[LDA] Al₄N₂PAs (space group P3m1, No. 156), (112̄0) surface, d_slab = 7.0 Å: valence band maximum below the vacuum level = 5.18 eV